{"compound": "fluorinated alpha-Al2O3(0001), 10.2 F/nm²", "system": "top Al atom (originally bonded to 3 F and 3 O) carrying 2 OH (the surface has 2 F fewer), rebuilt surface, 1.37 nm² simulation cell", "method": "r2SCAN+rVV10", "remark": "the surface has many rebuilt forms, and lower ones may exist", "q_Bader(Al) [e]": 2.61, "total Bader charge of the ligands [e]": -1.70, "outward atomic displacement of Al [Å]": 0.05, "shortest aluminum–surface bond length [Å]": 1.74, "N_b(Al–surface), remaining": 4}
{"compound": "α-AlF3(01-12) at its sixfold site", "system": "top Al atom (originally bonded to 6 F) carrying 1 PMe3, 1.92 nm² cell", "method": "r2SCAN+rVV10", "remark": "a state may be metastable", "q_Bader(Al) [e]": 2.60, "total Bader charge of the ligands [e]": 0.15, "outward atomic displacement of Al [Å]": -0.04, "shortest aluminum–surface bond length [Å]": 1.77, "N_b(Al–surface), remaining": 5}
{"compound": "ordered Mg0.25Zn0.75Se", "space_group": "P-43m", "system": "magnesium-site aluminum (Al_Mg), ordered phase of the alloy", "method": "DFT (r2SCAN)", "net atomic charge of Al from Bader analysis, defect charge state +1 [e]": 2.24}